{"formula": "SiO2 layer on the (111) surface of silicon", "case": "interstitial H (charge -1; 8.5 Å into the Si from the interface; nearest its centre are H at 0.0 Å, Si at 1.7 Å and Si at 2.4 Å) in a stack", "xc": "PBEsol on HSE06 geometries", "remark": "atoms' shifts narrowly missed their lab check; one small model of the interface", "defect-induced Si 2p BE shift in the initial-state approximation (one atom, 1.7 Å from the defect center) [eV]": -0.47, "defect-induced Si 2p BE shift in the initial-state approximation (one atom, 2.4 Å from the defect center) [eV]": -0.36, "defect-induced initial-state Si 2p binding-energy shift averaged over 2 atoms 2.5 Å from the defect center [eV]": -0.35, "defect-induced initial-state Si 2p binding-energy shift averaged over 2 atoms 2.6 Å from the defect center [eV]": -0.46, "defect-induced Si 2p BE shift in the initial-state approximation (one atom, 2.7 Å from the defect center) [eV]": -0.47, "defect-induced initial-state Si 2p binding-energy shift averaged over 3 atoms 2.9 Å from the defect center [eV]": -0.30}